Calculated properties

At the HSE06 hybrid DFT level, ferroelectric LiTaO3 shows a calculated band gap of 5.46 eV. Measurements on it find a band gap of 4.7 eV.